| Formula | Case | Theory | Remark | Distance from the Zn solute to the nearest N atom [angstrom] | Distance from the Zn solute to the nearest Cu atom [angstrom] | Distance from the Zn solute to the nearest Al atom [angstrom] | Zn solute charge from Bader analysis [e] | Atomic volume of the Zn solute (Voronoi) [Å^3] |
|---|---|---|---|---|---|---|---|---|
| Zn replacing Al at the coincident-site interface formed by Al-terminated θ-CuAl2(001) and TiN(001) | most stable site, solute coverage 1 atom per 0.72 nm², 1:4 coincidence cell, 0° rotation, TiN strained 0.3% and 0.3% | r²SCAN | an idealized interface, with no sites tried inside the TiN | 2.10 | 2.44 | 2.64 | -0.04 | 15.8 |